Q: What does TASK give for a ThCu2P2(11-20) slab in #164 (7.9 Å thick)?
A: The CBM depth below vacuum is 2.6 eV.

Task: estimate the DFT-PBEsol result for Se substituting for Te in Pd2MnTe4 in I41/amd (1 in 16).
Answer: ΔE_sub -0.1 eV

Q: What does DFT-r2SCAN give for Ni3GeSi2 in P21/m?
A: The V/N is 12 A^3/atom.

Task: estimate the DFT-HSE06 result for a Ti2InN(10-10) slab in #194 (13.2 Å thick).
Answer: mean density of states in a window of roughly ±0.2 eV centred on E_F 0.487 states/eV per atom

Task: estimate the DFT-HSE06 result for Cs2SiF2Br2Cl2 in Fmmm.
Answer: formation energy per atom -2.1 eV/atom

Task: estimate the DFT-HSE06 result for a PuSb(001) slab in #225 (12.3 Å thick).
Answer: E_vac − E_F 4.3 eV

Q: What does DFT-PBEsol give for MnCo4 in #2?
A: The unit cell dimension a is 2.423 angstrom, the length of lattice vector b is 3.936 angstrom, the c is 6.043 angstrom, the calculated density is 8.963 g/cm3, the ⟨d_NN⟩ is 2.382 angstrom and the mean bond length at the Co site for 8-fold coordination is 2.412 angstrom.

Task: estimate the AM05 result for Ge substituting for In (site 2 of 3) in In3GaAl2As6 in Cm (1 in 9) (remark: doubtful: it includes the strain energy of another functional's geometry).
Answer: ΔE_sub 1.0 eV